gallium arsenide (GaAs) (space group F4̄3m), under (111)[1̄1̄2] shear, all other stress components relaxed
functional: PBEsol
remark: not checked against measurements
shear strain (engineering) at peak stress: 28 %

3C-SiC (space group F-43m) with 0.926% of the C atoms replaced by N (4.5×10²⁰ cm⁻³), neutral dopants in a periodic supercell, undoped r2SCAN lattice parameters, without SOC
functional: r2SCAN
remark: the same calculation in HSE06 missed its lab check
Fermi level relative to the valence band maximum: 2.007 eV
optical m* for n-type carriers: 0.328 m_e
Drude plasma frequency: 1.37 eV

tungsten (110) surface with adsorbed SiCl, A = 1.14 nm²
functional: rev-vdW-DF2
remark: at best metastable in rev-vdW-DF2; a forced packing, past saturation; lies above a mixture of thinner and denser layers in rev-vdW-DF2
mean energy of formation per adspecies at a surface density of 11.4 nm⁻², relative to SiH₄(g), HCl(g) and H₂(g): -1.80 eV
mean energy of formation per adspecies at a surface density of 13.2 nm⁻², relative to SiH₄(g), HCl(g) and H₂(g): -1.11 eV

In-Ga-Zn oxide (amorphous, 4:2:3 metal atomic ratio), O atom (bonded to 1 In, 1 Ga and 2 Zn at 1.85 to 2.24 Å), melt-quench model no. 5, without defects
functional: r2SCAN with semicore states
remark: such values missed their lab check; a learned potential made the glass
C_Q(¹⁷O): -2.40 MHz

interstitial F in the subsurface of Al/Rh-terminated RhAl(110), 1.3 × 10¹⁴ F atoms/cm², most stable position in the 2.15–4.3 Å depth range
functional: rev-vdW-DF2
maximum relaxation distance of any host atom: 0.39 Å
lattice distortion energy of the host: 2.34 eV

[Ru(C₉H₆NO)(H₂O)₄]²⁺ dissolved in water, octahedral, doublet, ligand bound by 1 phenolic O and 1 ring N; ligand, in any protonation state: 8-hydroxyquinolinate
functional: B3LYP-D4/C-PCM with no outer waters
bond distance d(O–H) for the H with the most positive atomic charge: 0.973 Å
zero-point vibrational energy (ZPVE): 617.8 kJ mol⁻¹
coordination number of the Ru center: 6

monoclinic HfO₂ (space group P2₁/c), Co dopant on a Hf site, charge 0, spin 5/2, about C1 symmetry, nucleus: O with 1 Co at 2.11 Å and 3 Hf at 2.14 to 2.26 Å, 2.11 Å from the atom with the most spin
functional: DD-PBE0 on HSE06 geometries
remark: a lower, rearranged state exists
¹⁷O A_iso: -8.60 MHz
anisotropic ¹⁷O hyperfine coupling constant b (A∥ = a + 2b): -3.31 MHz
¹⁷O nuclear quadrupole coupling e²Qq/h: -1.57 MHz
spin-up minus spin-down electron count in the atom's Voronoi cell: 0.112 electrons

carbon-doped oxide (SiCOH) with two CH3 for every three Si (amorphous Si₂₇C₁₈O₄₅H₅₄ model), reaction Si-O + HF → Si-F + H-O of one molecule with one Si-O bond, on average for 3 bonds taken as representative
functional: PBE0-D3(BJ) on r2SCAN+rVV10 geometries
remark: barely checked against measurements; the glass is a bond-switching model; probably about 0.2 eV too low, to judge by coupled cluster on molecules
energy of the transition state with respect to the separated reactants (free molecule and glass): 1.07 eV
activation energy Ea from the lowest-energy pre-reaction state at the bond: 1.19 eV

a-HfO₂ with W(110) top and bottom electrodes, O atom (bonded to 4 Hf at 2.18 to 2.25 Å; 4.1 Å into the amorphous HfO2 from the electrode's outer plane) in a stack
functional: r2SCAN ΔSCF
remark: atoms' shifts narrowly missed their lab check; one small model of the interface; the stack has a lower, rebuilt form; the shift's zero is unsure by a few tenths of an eV
O 1s peak shift toward higher binding energy from the average position in a-HfO₂ at 3 to 5.5 Å from the metal surface: 0.16 eV

first transition state encountered when liquid water cleaves the Si-Ge bond of SiH(SiH₃)₂-GeH₃ (a cluster representing SiGe), 3 further explicit waters, in pure water, direct path with no adduct; at this point: Si-O forms and Si-Ge breaks
functional: ωB97M-V/SMD//B3LYP-D4
Wiberg bond order between the central Si and the leaving Ge: 0.30
IAO partial charge of the central Si: 0.55 e
IAO charge q(Ge) of the leaving atom: -0.24 e
forming-bond Si–O Wiberg index: 0.57

amorphous Ga-Zn oxide (Ga:Zn = 5:1), O atom (bonded to 3 Ga; 2.96 Å from the defect) at interstitial H (charge -1; as a hydroxyl; nearest metals Ga at 2.4 Å, Ga at 2.6 Å, Ga at 2.6 Å, Ga at 2.8 Å and Zn at 2.8 Å)
functional: LAK on r2SCAN geometries
remark: such values missed their lab check; a learned potential made the glass; it may ionize in a larger cell; metals trap two of the electrons, and in HSE06 such forms are almost never as stable as charge +1; includes a lasting rearrangement of the glass; the sign means little, as η is near 1
C_Q(¹⁷O): -4.17 MHz

lead zirconium titanium oxide (Pb₂ZrTiO₆) (space group R3m), La dopant on a Ti site
functional: r2SCAN
remark: this charge state isn't settled
shortest La–O separation, defect charge +3: 2.20 Å
distance of the La atom from the lattice site, charge +3: 0.09 Å
shortest La–O separation, defect charge 0: 2.25 Å
distance of the La atom from the lattice site, charge 0: 0.09 Å
shortest La–O separation, defect charge -1: 2.26 Å
distance of the La atom from the lattice site, charge -1: 0.08 Å